{"formula": "(110)-oriented chalcopyrite InGaAs₂ surface", "case": "film thickness 8.3 Å", "xc": "r2SCAN", "E_vac − E_CBM [eV]": 3.81}
{"formula": "(0001)-oriented trigonal SnNi₂Se₃ surface", "sg": "P-3m1, trigonal", "case": "film thickness 10.1 Å", "xc": "WC", "remark": "doubtful: it includes the strain energy of another functional's geometry", "surface energy σ [J/m²]": 0.36}
{"formula": "tetragonal tungsten hemiboride", "sg": "I4/mcm, tetragonal", "case": "Fe_W, with 6.25% iron", "xc": "LDA", "density of states within about 0.4 eV of the Fermi energy [states/eV per atom]": 0.564, "spin polarization ratio near the Fermi energy [%]": -5.63, "total spin magnetic moment of the cell [μ_B]": 0.787, "largest on-site spin moment [μ_B]": 0.830}
{"formula": "tetragonal uranium oxide selenide", "sg": "P4/nmm, tetragonal", "case": "Cl_Se, with 25% chlorine", "xc": "PBEsol", "total spin magnetic moment of the cell [μ_B]": 8.891, "largest on-site spin moment [μ_B]": 1.807}
{"formula": "tetragonal ferrosoferric oxide", "sg": "I4₁/amd, tetragonal", "xc": "r2SCAN", "a [Å]": 5.976, "c-axis lattice parameter [Å]": 8.450}
{"formula": "trigonal Zr₄Sb₂AsP", "sg": "P-3m1, trigonal", "case": "neutral V_As, 32-atom supercell", "xc": "HSE06", "density of states within about 0.4 eV of the Fermi energy [states/eV per atom]": 0.378}
{"formula": "hexagonal Ga₂TeSe", "sg": "P6₃mc, hexagonal", "case": "Sb_Te, 25% Sb doping, +0.8% biaxial strain in the (0001) plane", "xc": "rev-vdW-DF2", "a [Å]": 3.987, "c-axis lattice parameter [Å]": 16.29, "mean dopant-site bond length (CN = 3) [Å]": 2.725, "relative change in mean atomic volume [%]": -0.558}
{"formula": "tetragonal Ga₃BP₄", "sg": "P-4m2, tetragonal", "case": "Sn_Ga (site 2 of 2), 1 out of 12", "xc": "LDA", "calculated E_gap (HOMO-LUMO) [eV]": 0.000}
{"formula": "rhombohedral LaPdAuAg", "sg": "R3m, rhombohedral", "xc": "PBEsol", "density of states within about 0.2 eV of the Fermi energy [states/eV per atom]": 0.425, "average vF [10⁵ m/s]": 5.273, "polycrystalline shear modulus in the Voigt-Reuss-Hill approximation [GPa]": 24.29, "VRH-averaged elastic modulus E [GPa]": 66.70, "elastic stiffness constant C11 [GPa]": 139.0, "elastic stiffness constant C12 [GPa]": 85.57}
{"formula": "rhombohedral ScNi₂AsO₆", "sg": "R3, rhombohedral", "xc": "PBEsol", "a [Å]": 5.003, "c-axis lattice parameter [Å]": 13.73}
{"formula": "(110)-oriented tetragonal Ir₄Rh₅Ni surface", "sg": "P4/mmm, tetragonal", "case": "film thickness 7.6 Å", "xc": "optPBE-vdW", "work function φ [eV]": 5.49}
{"formula": "orthorhombic BaAu₂GaAl", "sg": "Cmme, orthorhombic", "case": "Pt_Au (5-fold site), 1 out of 12", "xc": "PBEsol", "a [Å]": 6.554, "b [Å]": 6.519, "c-axis lattice parameter [Å]": 10.30, "mean dopant-site bond length (CN = 5) [Å]": 2.553, "relative change in mean atomic volume [%]": -0.534}
{"formula": "(101)-oriented tetragonal cadmium(II) selenide surface", "sg": "P4₂/mnm, tetragonal", "case": "film thickness 11.2 Å", "xc": "r2SCAN", "surface energy σ [J/m²]": 0.36}
{"formula": "(110)-oriented cubic Rh₂CoAl surface", "sg": "Fm-3m, cubic", "case": "film thickness 8.3 Å", "xc": "LDA", "work function φ [eV]": 5.16}
{"formula": "monoclinic Mo₃S₂Se₃Te", "sg": "Cm, monoclinic", "case": "ultrathin sheet, thickness of 2 layers", "xc": "r2SCAN+D3(BJ)-ATM+SOC", "remark": "doubtful", "E_vac − E_CBM [eV]": 3.66}
{"formula": "SrMgS2O8", "sg": "R-3", "case": "N substituting for O (3-fold site), 1 in 24", "xc": "HSE06", "calculated widest gap in the density of states around EF [eV]": 4.072, "calculated E_gap (HOMO-LUMO) [eV]": 3.038, "total spin magnetic moment of the cell [μ_B]": 1, "largest on-site spin moment [μ_B]": 0.546}